First-principles data

According to r2SCAN, rhombohedral CuInF6 (R-3) (T/K = 600) has a frequency below which heat is carried (50%) of 51 cm-1 and a frequency below which heat is carried (90%) of 150 cm-1.
According to r²SCAN+rVV10, monoclinic LaInS3 (P21/m) (T/K = 600) has a frequency below which heat is carried (50%) of 37 cm-1 and a frequency below which heat is carried (90%) of 125 cm-1.
At the r2SCAN level, monoclinic Rb3TlIn2O6 (C2/m) (T/K = 300) shows a frequency below which heat is carried (50%) of 58 cm-1 and a frequency below which heat is carried (90%) of 134 cm-1.
At the r2SCAN level, tetragonal neodymium oxytelluride (Nd2O2Te) (I4/mmm) (T/K = 300) shows a frequency below which heat is carried (50%) of 74 cm-1 and a frequency below which heat is carried (90%) of 381 cm-1.